Computed values

We ran HSE06 on Ca3MoO5 in Cc and found that its computed minimum direct band gap is 1.96 eV and its crystallographic density D$_{x}$ is 4.16 g/cm^3.
When CeBN in No. 63 (nonmagnetic calculation) is calculated with r²SCAN, the formation energy is -1.35 eV atom⁻¹.
We ran r2SCAN+rVV10 on rock-salt SnP in No. 225 and found that its bulk modulus K is 85 GPa.
We ran r2SCAN+rVV10 on Sn$_{3}$O$_{5}$Te in No. 4 and found that its crystallographic density D$_{x}$ is 6.44 g/cm^3, its signed distance to the hull of all other phases (positive above) is 34 meV/atom and its density of states at the Fermi level is 0.03 per eV per atom.
We ran r²SCAN on CrZr$_{2}$B$_{2}$ in No. 127 and found that its modulus of rigidity is 126 GPa and its Young's modulus E is 303 GPa.
When ZrO2(NO2) in Pmmn is calculated with r2SCAN+rVV10, the formation energy is -1.76 eV atom⁻¹.
When V$_{10}$BaO$_{17}$ in No. 15 is calculated with r2SCAN+U, the crystallographic density D$_{x}$ is 5.03 g/cm^3 and the signed distance to the hull of all other phases (positive above) is -3 meV/atom.
We ran r²SCAN on FeAsTe in No. 18 and found that its modulus of rigidity is 98 GPa and its Young's modulus E is 230 GPa.
When Sc8CrCo15 in R-3m (double counting: fixed, bands: pbesol, kelvin: 600) is calculated with PBEsol+DMFT at 600 K with a fixed double counting, paramagnetic, the paramagnetic DMFT band gap is 0.0 eV, the effective mass enhancement from dynamical mean-field theory is 1.73, the DMFT Sommerfeld coefficient per mole of formula units is 141.2 mJ/(mol K²), the long-time μ$_{loc}$ (DMFT) is 1.92 μ_B and the equal-time local moment from DMFT is 2.75 μ_B.
We ran r2SCAN+rVV10 on SnS$_{6}$ in No. 2 and found that its crystallographic density D$_{x}$ is 2.71 g/cm^3, its signed distance to the hull of all other phases (positive above) is 27 meV/atom and its cohesive energy of the solid is 3.33 eV atom⁻¹.
When HgMgSe$_{2}$ in No. 122 (light: 638, lifetime: 1, gap: HSE06, bands: semilocal) is calculated with a photovoltaic cell's simulation (drift-diffusion, with HSE06's gap and AMSET on r2SCAN's bands), the laser power converter efficiency at a wavelength of 638 nm is 47.6 %, the open-circuit voltage under 638 nm laser illumination is 1.19 V, the short-circuit responsivity under a 638 nm laser is 496 mA/W and the PV cell fill factor under monochromatic laser light at 638 nm is 80 %.
When GaNaH$_{4}$ in No. 63 is calculated with r2SCANh, the magnetization M is 0.00 μ_B/atom.